C8H10N14O4 (P-1) (biaxially strained by +2% in the (001) plane) was studied in r²SCAN+D3(BJ), where its hole effective mass (harmonic mean over directions) equals 2.093 m0, its ΔE vs. the undeformed cell equals 0.682 meV atom⁻¹ and its half-trace of the in-plane stress tensor (compression negative) equals 0.510 GPa.
La2OSeF2 (R-3m) was studied in AM05, where its hole effective mass (harmonic mean over directions) equals 1.196 m0.
rhombohedral ScCuO2 (biaxially strained by +1.5% in the (11-20) plane) was studied in TASK (remark: doubtful), where its hole effective mass (harmonic mean over directions) equals 1.093 m0.
Pb2Zn2SSe3 (P3m1) was studied in GLLB-SC, where its hole effective mass (harmonic mean over directions) equals 0.577 m0.